r2SCAN gives Sr2InTaO6 (P21/c) a me* at 15° from the ab-plane normal of 0.72 m0, an electron m* (∥ b) of 0.76 m0 and an effective mass mn* for electrons 15° away from the a axis of 0.93 m0.